First-principles data

An added P atom (bonded to 3 O at 1.63 to 1.64 Å; 5.9 Å into the amorphous SiO2 from the interface) at a Si dangling bond (backed by three O) with P in place of the Si (charge 0; 5.9 Å into the amorphous SiO2 from the interface) in a stack of nitrided SiO2 on Si(001) was studied in r²SCAN ΔSCF on HSE06 geometries (remark: atoms' shifts narrowly missed their lab check; one small model of the interface), where its Si-VBM-referenced P 2p3/2 binding energy Eb with single-line calibration to experiment equals 133.13 eV.